| Formula | Space group | Case | Functional | Result |
|---|---|---|---|---|
| Pu3Tl2TeO12 | P-1, triclinic | - | r²SCAN+U | valence band edge splitting ΔE_v between spin channels 0.47 eV; E_CBM(opposite spin) − E_CBM 0.64 eV |
| CrBiI6 | C2, monoclinic | - | r²SCAN+U+rVV10 | bismuth electric field gradient (V_zz) 1.62 ×10²¹ V/m²; (V_xx − V_yy)/V_zz at the Bi site 0.08; magnitude of the Bi quadrupole coupling constant 16.6 MHz; highest zero-field quadrupole resonance frequency of the Bi nuclei 2.76 MHz; chromium electric field gradient (V_zz) -0.49 ×10²¹ V/m²; (V_xx − V_yy)/V_zz at the Cr site 0.03 |
| Ca6GaN5 | P63/mcm | - | DFT (r2SCAN) | pressure derivative of the band gap -10.5 meV/GPa; calculated volume deformation potential of the band gap a_V 0.83 eV; calculated dE_g^dir/d ln V 1.26 eV; hydrostatic bulk modulus 78.6 GPa |
| Au3AgSr3 | C2/m, monoclinic | - | DFT (r2SCAN) | N(E_F) including spin-orbit coupling 0.53 per eV per atom |
| Zn5Ni3 | Cmmm, orthorhombic | - | DFT (r2SCAN) | bare intraband plasma frequency ħω_p 5.51 eV; unscreened plasma energy (minimum over polarisation directions) 4.70 eV; first (lowest) plasmon energy 13.76 eV; plasmonic FOM (−Re ε/Im ε) at 633 nm 0.43; total solar absorptance of an opaque surface 37 %; luminous transmittance of a 10 nm thick film 39 % |
| MnLi2N2 | P-3m1, trigonal | - | DFT (r2SCAN) | minimum Li–N interatomic distance 1.91 Å; minimum Mn–N interatomic distance 2.04 Å |
| SnCu2Te4 | I-42m, tetragonal | Sn-119 Mossbauer data | r²SCAN+rVV10 | Sn isomer shift δ (vs. CaSnO3 or SnO2) 2.09 mm/s; Sn Mössbauer ΔE_Q -0.14 mm/s; tin electric field gradient (V_zz) 1.74 ×10²¹ V/m²; (V_xx − V_yy)/V_zz at the Sn site 0.00 |
| NO2BrF4 | Pnma, orthorhombic | - | r²SCAN+rVV10 | mean atomic volume 14 Å3/atom |